Calculations on trigonal In₂YS₃ in P-3m1 with DFT (PBEsol) yield a formation energy of -1.06 eV per atom. Calculations on GaAl2As2Sb in I-4m2 with PET-MAD-S 1.6 (machine-learned potential) yield a formation energy of -0.41 eV per atom. Calculations on orthorhombic GaB₂P₃ in Imm2 with DFT (PBEsol) yield a formation energy of -0.29 eV per atom. Calculations on orthorhombic Mg₂SrO₃ in Immm with revTPSS (remark: doubtful: it includes the strain energy of another functional's geometry) yield a formation energy of -2.72 eV per atom. Calculations on monoclinic Pb₄Sr₂Sb₃As in Cm with DFT-LDA (remark: doubtful: it includes the strain energy of another functional's geometry) yield a formation energy of -0.46 eV per atom. Calculations on monoclinic ZnCd₂MgS₄ in Pm with rMS-RPBEl (remark: doubtful: it includes the strain energy of another functional's geometry) yield a formation energy of -0.80 eV per atom. Calculations on La4Sc2O9 in P3m1 with rev-vdW-DF2 (remark: doubtful: it includes the strain energy of another functional's geometry) yield a formation energy of -3.57 eV per atom. With PET-OMAD-S (machine-learned potential), we obtain for Tl4As3Bi in Amm2 a formation energy of 0.20 eV per atom. Calculations on rhombohedral Li₄AgNBr₂ in R-3m with RPA@r2SCAN yield a formation energy of -0.81 eV per atom. With rev-vdW-DF2, we obtain for LiGaSeS in I212121 a formation energy of -1.02 eV per atom. Calculations on tetragonal Au₂NiSc₃ in P4/mmm with r2SCAN+rVV10 yield a formation energy of -0.72 eV per atom. Calculations on NaSnI3 in Cmc21 with r2SCAN+rVV10 yield a formation energy of -1.12 eV per atom. Calculations on tetragonal HgZnPd₂Pt₈ in I4/mmm with r2SCAN meta-GGA yield a formation energy of -0.09 eV per atom. With RPA@r2SCAN, we obtain for hexagonal AlKGe in P-6m2 a formation energy of -0.23 eV per atom. Calculations on orthorhombic AlIn₂Sb₃ in C222₁ with optB86b-vdW (remark: doubtful: it includes the strain energy of another functional's geometry) yield a formation energy of -0.09 eV per atom. With rSCAN, we obtain for rhombohedral GaPd₂La in R-3m a formation energy of -0.87 eV per atom. With r2SCAN meta-GGA, we obtain for trigonal Ni₃Rh₅Ir in P31m a formation energy of 0.04 eV per atom. Calculations on PtPdAgAl in P4mm with PET-OMat-S (machine-learned potential) yield a formation energy of -0.63 eV per atom. With WC, we obtain for tetragonal MoWN in P4/nmm a formation energy of -0.40 eV per atom. Calculations on triclinic BaB₂ZrS₃O₃ in P1 with WC yield a formation energy of -2.18 eV per atom. Calculations on orthorhombic CdHg₃Se₂Te₂ in Pmm2 with AM05 yield a formation energy of -0.28 eV per atom. Calculations on Al4N3P in I-42m with MACE-MPA-0 (machine-learned potential) yield a formation energy of -1.04 eV per atom. With PET-OMat-S (machine-learned potential), we obtain for tetragonal ZnCd₂Mg₃S₆ in P-4m2 a formation energy of -1.05 eV per atom. Calculations on monoclinic InNaRb₂Br₄ in P2/m with r2SCAN meta-GGA yield a formation energy of -1.69 eV per atom.